{"compound": "amorphous Si35Y34Al31 oxynitride with 50% N", "method": "r2SCAN with HSE06's shift", "remark": "a learned potential made the glass", "calculated band gap energy by the Tauc method [eV]": 4.28, "refractive index at 633 nm": 1.991}
{"compound": "amorphous Zr0.57Nb0.34La0.09O2.12", "method": "r2SCAN with HSE06's shift", "remark": "a learned potential made the glass", "calculated band gap energy by the Tauc method [eV]": 4.30, "refractive index at 633 nm": 2.223}
{"compound": "amorphous silicon aluminum oxynitride (Al/(Si+Al) = 0.3, N/(N+O) = 0.45)", "method": "r2SCAN with HSE06's shift", "remark": "a learned potential made the glass", "calculated band gap energy by the Tauc method [eV]": 5.32, "refractive index at 633 nm": 1.783}
{"compound": "amorphous B43Si32Na25 oxide", "method": "r2SCAN with HSE06's shift", "remark": "a learned potential made the glass", "calculated band gap energy by the Tauc method [eV]": 6.92, "refractive index at 633 nm": 1.474}